Within r2SCAN, C on O's site next to Si on Hf's site in HfZrO4 (space group Pc) (polar orthorhombic phase, Hf and Zr in alternate (001) planes, charge +2, on the O site with 2 Hf at 2.12 to 2.24 Å and 2 Zr at 2.15 to 2.26 Å) (remark: such values missed their lab check, which had only other elements) is found to have a Zr 3d initial-state CLS (binding-energy scale, perfect-crystal reference) of one atom at a distance of 5.5 Å from the defect centre of 0.49 eV.